Calculated properties

At the PET-OMat-S+D3(BJ) (machine-learned potential) level, orthorhombic InGa4As5 (space group Imm2, No. 44) (biaxial ε∥ = -1%, (001) plane) shows an E(ε) − E(0) of 1.413 meV atom⁻¹ and a mean in-plane stress σ∥ (positive = tensile) of -0.961 GPa.
According to DFT (PBEsol), cubic Rb4ZrSe4 (space group P-43m, No. 215) (under biaxial strain of +2% in the (110) plane, other dimensions fixed) has an E(ε) − E(0) of 2.904 meV atom⁻¹ and a mean in-plane stress σ∥ (positive = tensile) of 0.625 GPa.
At the DFT (PBEsol) level, chalcopyrite CuGaSe2 (space group I-42d) (+1% uniaxial strain along [110]) shows an E(ε) − E(0) of 0.562 meV atom⁻¹ and a σ (uniaxial, tension positive) of 0.838 GPa.
According to DFT (LDA), a sheet of SbGaSe2Te (+0.5% biaxial strain in its plane) has an E(ε) − E(0) of 0.342 meV atom⁻¹ and a mean normal membrane stress (tension positive) of 0.507 N/m.
At the GFN1-xTB (tight binding) level, wurtzite GaN (space group P63mc) (+2% uniaxial strain along [1-100]) shows an E(ε) − E(0) of 2.348 meV atom⁻¹ and a σ (uniaxial, tension positive) of 2.903 GPa.
According to MACE-MPA-0 (machine-learned potential), cubic NbMoCo4 (space group F-43m, No. 216) ([111] axis strained by +3%, remaining dimensions unchanged) has an E(ε) − E(0) of 8.629 meV atom⁻¹ and a σ (uniaxial, tension positive) of 6.745 GPa.
At the PET-OMAD-S (machine-learned potential) level, paraelectric LiNbO3 (under biaxial strain of +3% in the (0001) plane, other dimensions fixed) shows an E(ε) − E(0) of 17.83 meV atom⁻¹ and a mean in-plane stress σ∥ (positive = tensile) of 8.262 GPa.
At the PET-MAD-S 1.6 (machine-learned potential) level, rhombohedral Pb4SeTe3 (space group R-3m, No. 166) (-3% [11-20] uniaxial strain) shows an E(ε) − E(0) of 3.573 meV atom⁻¹ and a σ (uniaxial, tension positive) of -1.107 GPa.
At the MACE-MPA-0+D3(BJ) (machine-learned potential) level, cubic BaSrHf2O6 (space group Fm-3m, No. 225) (biaxial ε∥ = -1.2%, (001) plane) shows an E(ε) − E(0) of 4.999 meV atom⁻¹ and a mean in-plane stress σ∥ (positive = tensile) of -4.796 GPa.
According to PET-OMAD-S (machine-learned potential), hexagonal ZrN (space group P63/mmc, No. 194) (biaxial ε∥ = +0.8%, (0001) plane) has an E(ε) − E(0) of 2.295 meV atom⁻¹ and a mean in-plane stress σ∥ (positive = tensile) of 3.913 GPa.
At the SevenNet-0 (machine-learned potential) level, Ge5Si (space group Imm2) (+1% biaxial strain in the (001) plane) shows an E(ε) − E(0) of 1.137 meV atom⁻¹ and a mean in-plane stress σ∥ (positive = tensile) of 0.775 GPa.
According to DFT (PBEsol), Ga5Al3As2Sb6 (space group Pm) (+0.8% uniaxial strain along [010]) has an E(ε) − E(0) of 0.349 meV atom⁻¹ and a σ (uniaxial, tension positive) of 0.595 GPa.
According to MACE-MPA-0 (machine-learned potential), cubic RuFeNiAl (space group F-43m, No. 216) (-0.8% [111] uniaxial strain) has an E(ε) − E(0) of 0.759 meV atom⁻¹ and a σ (uniaxial, tension positive) of -2.388 GPa.
At the revPBE level, trigonal GaBP2 (space group P3m1, No. 156) (+1% [0001] uniaxial strain) shows an E(ε) − E(0) of 1.337 meV atom⁻¹ and a σ (uniaxial, tension positive) of 2.638 GPa.
At the DFT (r2SCAN) level, monoclinic Si6Ge5C (space group Cm, No. 8) (+1.8% [001]/[010] shear strain) shows an E(ε) − E(0) of 1.498 meV atom⁻¹ and a shear stress τ of 1.407 GPa.
At the PET-OMat-S (machine-learned potential) level, orthorhombic AlTaO4 (space group Cmc21, No. 36) (-1.5% [001] uniaxial strain) shows an E(ε) − E(0) of 0.852 meV atom⁻¹ and a σ (uniaxial, tension positive) of -1.637 GPa.
At the PET-OMat-S (machine-learned potential) level, tetragonal LaYAl2O6 (space group I-42m, No. 121) (biaxial ε∥ = -1%, (001) plane) shows an E(ε) − E(0) of 2.197 meV atom⁻¹ and a mean in-plane stress σ∥ (positive = tensile) of -3.343 GPa.
According to revPBE+D3(BJ), rhombohedral LiF2H (space group R-3m, No. 166) (biaxial ε∥ = -2%, (0001) plane) has an E(ε) − E(0) of 1.797 meV atom⁻¹ and a mean in-plane stress σ∥ (positive = tensile) of -1.701 GPa.
According to DFT (LDA), trigonal Ni2In3 (space group P-3m1, No. 164) (biaxial ε∥ = +1%, (11-20) plane) (remark: doubtful) has an E(ε) − E(0) of 1.975 meV atom⁻¹.
According to PET-MAD-S 1.6 (machine-learned potential), orthorhombic Sn9Si3O16 (space group C222, No. 21) (biaxial ε∥ = -1.5%, (001) plane) has an E(ε) − E(0) of 3.815 meV atom⁻¹ and a mean in-plane stress σ∥ (positive = tensile) of -2.886 GPa.
According to PET-MAD-S 1.6 (machine-learned potential), monoclinic Ga3P2N (space group Cc, No. 9) (+2% [100] uniaxial strain) has an E(ε) − E(0) of 3.675 meV atom⁻¹ and a σ (uniaxial, tension positive) of 3.436 GPa.
According to PET-MAD-S 1.6 (machine-learned potential), monoclinic Ga2Al2P3As (space group Pm, No. 6) (+3.6% [100] uniaxial strain) has an E(ε) − E(0) of 9.966 meV atom⁻¹ and a σ (uniaxial, tension positive) of 4.254 GPa.
According to MACE-MPA-0 (machine-learned potential), tetragonal MgPb4SSe4 (space group I4mm, No. 107) (biaxial ε∥ = +0.8%, (110) plane) has an E(ε) − E(0) of 1.045 meV atom⁻¹ and a mean in-plane stress σ∥ (positive = tensile) of 0.716 GPa.
At the PET-OMat-S (machine-learned potential) level, orthorhombic TaTi3Si4 (space group Pmmm, No. 47) (biaxial ε∥ = +1%, (100) plane) shows an E(ε) − E(0) of 1.658 meV atom⁻¹ and a mean in-plane stress σ∥ (positive = tensile) of 1.754 GPa.